Computed values

| Formula | Case | Method | Remark | Quadrupole coupling C_Q of ¹⁷O [MHz] |
|---|---|---|---|---|
| low-density a-InGaZnO4 (ρ = 5.53 g/cm³) | O atom (bonded to 3 In and 1 Zn; 3.69 Å from the defect) at interstitial H (charge -1; as a hydroxyl; nearest metals In at 2.6 Å, In at 2.7 Å, In at 2.9 Å, Ga at 3.1 Å and In at 3.3 Å) | LAK on r²SCAN geometries | such values missed their lab check; a learned potential made the glass; metals trap two of the electrons, and in HSE06 such forms are almost never as stable as charge +1 | 1.91 |